When an O atom (bonded to 1 Ga and 2 Zn; to 1 In, 1 Ga and 2 Zn without the defect; 2.66 Å from the defect) at an O vacancy holding one H (charge +1; as H on metal; the missing O was bonded to 1 Ga and 2 Zn; nearest metals Ga at 1.7 Å, Zn at 2.0 Å, Ga at 3.0 Å, Zn at 3.1 Å and Ga at 3.7 Å) in a-InGaZnO$_{4}$ at a low density of 5.53 g/cm³ is calculated with r²SCAN (remark: such values missed their lab check; a learned potential made the glass), the ¹⁷O NMR quadrupolar coupling parameter C_Q is 5.05 MHz and the EFG tensor asymmetry is 0.31.